Calculated properties

With r2SCAN+rVV10 with HSE06 band edges, we obtain for interstitial S in Sb4Se3S3 (Pmc21, orthorhombic) a zero-phonon transition energy for electron capture by the q = +2 defect of 0.91 eV, a lattice relaxation energy for electron capture by the +2 charge state of 0.19 eV, a ⟨ħω⟩ (e⁻ capture, initial q = +2) of 20 meV, a lower bound on the Huang–Rhys factor S for electron capture in charge state +2 of 9.7, a classical ΔEb for nonradiative electron capture at charge +2 of 0.67 eV and a peak emission energy Eem for electron capture at charge +2 (if radiative) of 0.72 eV. With r2SCAN+rVV10, we obtain for La3P2 (R-3m, rhombohedral) a ΔHf of -1.43 eV/atom. With DFT (r2SCAN), we obtain for the Y10RhAl3 (10-11) surface (P63/mmc, hexagonal) (terminated by half a plane of Y, with Y and 2 Al beneath) an outward displacement of the outermost Y atoms relative to the slab centre of 0.10 Å. Calculations on a vacant S site in tin disulfide (SnS2) (R-3m, rhombohedral) (6c position, (x, y, z) = (0, 0, 0.14), growth chemical potentials minimizing the defect's E_form) with r2SCAN+rVV10 with HSE06 band edges (remark: further charges may be stable) yield a formation energy ΔEf with the Fermi level at the center of the bandgap of 1.19 eV. Calculations on Sb vacancy in IrSbTe (P213) with hybrid DFT (HSE06) (remark: further charges may be stable) yield a (1+/0) defect level above the top of the valence band of 0.55 eV and a (1+/0) defect level below the bottom of the conduction band of 0.71 eV. Calculations on the brucite-type nickel hydroxide (10-10) surface (OH-terminated, with Ni beneath, from the bulk band edges) with hybrid DFT (HSE06) yield a valence band maximum below the vacuum level of 4.85 eV. With hybrid DFT (HSE06), we obtain for a pair made of a substitutional Al impurity at the Zn site and a vacant Zn site in zinc selenide (ZnSe) a binding energy Eb (Al(Zn)^1+ + Va(Zn)^1- -> (Al(Zn)–Va(Zn))^0, isolated defects minus complex) of 0.55 eV and a binding energy Eb (Al(Zn)^1+ + Va(Zn)^2- -> (Al(Zn)–Va(Zn))^1-, isolated defects minus complex) of 0.85 eV. Calculations on the (001) surface of Tm2Al3Si2 (C2/m) (ending in Si over Tm) with DFT (r2SCAN) yield a mean in-plane tensile surface stress of 2.3 N/m. Calculations on the (110) surface of Hg3ZnS4 (P-43m) (ending in S over 2 Hg, from the bulk band edges) with r2SCAN+rVV10 yield a valence band maximum below the vacuum level of 6.00 eV. Calculations on interstitial As in CaAl2Si2-type BaCd2As2 (at the chemical potential limit most favorable to the defect) with r2SCAN+rVV10 with HSE06 band edges (remark: further charges may be stable) yield a formation energy ΔEf with the Fermi level at the center of the bandgap of 2.46 eV. Calculations on a substitutional Cr impurity at the Zn site in CdZn3S4 (P-43m, cubic) with r2SCAN with HSE06 band edges (remark: further charges may be stable) yield a zero-phonon transition energy for electron capture by the q = +1 defect of 1.79 eV, a lattice relaxation energy for electron capture by the +1 charge state of 0.41 eV, a ⟨ħω⟩ (e⁻ capture, initial q = +1) of 34 meV, a lower bound on the Huang–Rhys factor S for electron capture in charge state +1 of 12.0, a classical ΔEb for nonradiative electron capture at charge +1 of 1.18 eV and a peak emission energy Eem for electron capture at charge +1 (if radiative) of 1.38 eV. Calculations on the Zn2SeS (11-20) surface (P3m1, trigonal) (Zn2SeS-terminated, with Zn2SeS beneath, from the bulk band edges) with hybrid DFT (HSE06) yield a valence band maximum below the vacuum level of 6.29 eV.